r²SCAN + one-dimensional multiphonon theory with HSE06 coupling predicts that C incorporated on the O sublattice next to interstitial H in m-HfO₂ (on the O site with 3 Hf neighbours at a mean 2.08 Å, net spin 1 μB at charge +2 and 0 μB at charge +1) (remark: it has rearranged away from the named sites; one charge is never the lowest (negative U); other routes probably dominate; such values missed their lab check badly, and real capture can be far faster) has a direct nonradiative multiphonon electron capture cross section at T = 300 K, initial charge state +2 of 2.6e-21 cm².